gaseous TiF2(OH)2⁺, doublet, cation of: difluorodihydroxotitanium by ωB97X-D3(BJ) → zero-point energy 0.790 eV, lowest harmonic wavenumber 104 cm-1, highest harmonic wavenumber 3831 cm-1
Y-doped polar orthorhombic ZrO₂ (Pca2₁) with Y on 6.25% of cation sites and charge-compensating vacancies on 1.56% of O sites, (111) film at +1% biaxial strain, one quasi-random Zr30Y2O63 cell, lowest unconstrained path found for polarization reversal in 32 formula units by LDA (remark: not checked against measurements) → switching barrier 19.7 meV per formula unit
I-substituted ZnO (P63mc, O-site dopant fraction 2.78%, dopant concentration 1.2×10²¹ cm⁻³), periodic array of neutral dopants, at the undoped r2SCAN lattice, no spin-orbit coupling by r²SCAN (remark: the same calculation in HSE06 missed its lab check) → Fermi level above the valence band edge 2.449 eV, rise of the absorption edge 1.353 eV, optical effective mass of the electrons 0.467 m_e, unscreened plasma energy 1.86 eV
OH-terminated m-HfO₂(1̄11) (terminal OH: 2.3 nm⁻², bridging OH: 2.3 nm⁻²), Hf atom (in ClHHfO; bonded to O and Cl, and to 2 O of the surface) of the adsorbed product of the step (O)2HfCl2* + H2O → (O)2HfCl(OH)* + HCl (earlier: HfCl4 binds at O-H and loses Cl as HCl, then the grafted group loses Cl as HCl to another O-H), coverage 0.76 per nm² by PBEsol ΔSCF on r2SCAN+rVV10 geometries (remark: its lab check passed, but had no case like this; its calibration, in a metal, may not carry over; the product may have lower forms; less sure for a transition metal in a compound) → core-level Hf 4f7/2 binding energy (from the vacuum level of the adsorbate-free surface, calibrated to one measured line) 21.41 eV
aqueous oxidation of the Si-P bond of SiH2(OH)-PH2 (a cluster model of phosphorus-doped silicon) by H2O2, 3 further explicit waters, etchant at 1 mol/L, multistep oxidation by PBE0-D3(BJ)/SMD//B3LYP-D4 (remark: this method missed its lab check; the change with temperature is unreliable; leaves out a competing branch in which the oxidant splits) → log10 of the Eyring rate per bond in s⁻¹ (80 °C, 1 mol/L of etchant) -1.6
host Al-O bond close to the interface of an amorphous Al₂O₃ film on amorphous In₃GaZn₂O₈, 0.1 Å into the amorphous In3GaZn2O8 from interface 1, total charge 0, reaction: Al-O + H2 → Al-H + H-O by HSE06 + transition-state theory with a kT/h prefactor (remark: one path at one site in one model; not checked against measurements) → log10 of the zero-point-corrected forward rate per second (at 125 °C) -14.7, log10 of the zero-point-corrected forward rate per second (at 400 °C) -3.2, log10 of the zero-point-corrected reverse rate per second (at 125 °C) 0.7, log10 of the zero-point-corrected reverse rate per second (at 400 °C) 5.9
B–Co pair (neutral atoms, isolated), lowest electronic state found, spin-unrestricted by scalar-relativistic r2SCAN → expectation value of S² (0.8 Å apart) 0.00, expectation value of S² (0.9 Å apart) 0.00, expectation value of S² (1 Å apart) 0.00, expectation value of S² (1.1 Å apart) 0.00, expectation value of S² (1.2 Å apart) 0.00, expectation value of S² (1.3 Å apart) 2.03
ZnO in P63mc, Br on O's site at the inversion domain boundary of the type IDB* on (10-10), charge +1 by r²SCAN (remark: not checked against measurements) → segregation energy (on the site nearest the fault plane, negative if bound) -0.069 eV